Computed values

NiZnSn2 (P-3m1), -2% biaxial strain in the (0001) plane; SevenNet-l3i5 (machine-learned potential); elastic strain energy: 5.435 meV per atom; mean in-plane normal stress in the tension-positive convention: -2.211 GPa
mu-Nb6Fe7 (R-3m), +2% biaxial strain in the (0001) plane, other dimensions held; MEAM (force field); elastic strain energy: 13.94 meV per atom; mean in-plane normal stress in the tension-positive convention: 7.340 GPa
Cs2SnI6 (Fm-3m), +1% biaxial strain in (110), no Poisson relaxation; MACE-MPA-0 (machine-learned potential); elastic strain energy: 0.597 meV per atom; mean in-plane normal stress in the tension-positive convention: 0.192 GPa
trigonal Te, +2% strain along the [1-100] axis, no transverse cell relaxation; MACE-MPA-0+D3(BJ) (machine-learned potential) (remark: doubtful: it relaxed to a cell whose proportions differ from the given one's by over 8%); elastic strain energy: 2.262 meV per atom; σ_uniaxial (tensile > 0): 1.141 GPa
InGaAl2Sb4 (P3m1), (0001) biaxial strain, ε = -1%; PET-MAD-S 1.6 (machine-learned potential); elastic strain energy: 2.107 meV per atom; mean in-plane normal stress in the tension-positive convention: -1.109 GPa
Ba3BPO7 (P63mc), +0.75% [0001] uniaxial strain; r2SCAN; elastic strain energy: 0.225 meV per atom; σ_uniaxial (tensile > 0): 0.823 GPa
GaB2N3 (Imm2), (001) biaxial strain, ε = +0.8%; PET-OMAD-S (machine-learned potential); elastic strain energy: 1.667 meV per atom; mean in-plane normal stress in the tension-positive convention: 4.403 GPa
ScIrSi3 (I4mm), +3% [110] uniaxial strain; PET-OMat-S (machine-learned potential); elastic strain energy: 4.556 meV per atom; σ_uniaxial (tensile > 0): 2.915 GPa
SnGe4Si (Imm2), (001) biaxial strain, ε = +2%; PBE (remark: doubtful); elastic strain energy: 6.285 meV per atom
SiO2 (Pccn), (100) biaxial strain, ε = +1.6%; Tersoff (force field); elastic strain energy: 3.013 meV per atom; mean in-plane normal stress in the tension-positive convention: 2.032 GPa
Co3NiCu2 (Cm), -1% [010] uniaxial strain; EAM (force field); elastic strain energy: 0.674 meV per atom; σ_uniaxial (tensile > 0): -1.956 GPa
Hg3S2Te (C2), (100) biaxial strain, ε = +1.2%; PBE+D3; elastic strain energy: 1.173 meV per atom; mean in-plane normal stress in the tension-positive convention: 0.550 GPa